Simulation summary

According to M06-SX, Hf3Te2Se [R32, #155] has a computed energy gap of 0.0 eV.

According to r²SCAN+D3(BJ), CaAl2P2 [P63/mmc] has a computed energy gap of 0.5 eV.